First-principles data

(021)-oriented PrRhSi2 surface (Cmcm, #63) by DFT (r2SCAN) -> surface energy per unit area 1.51 J/m^2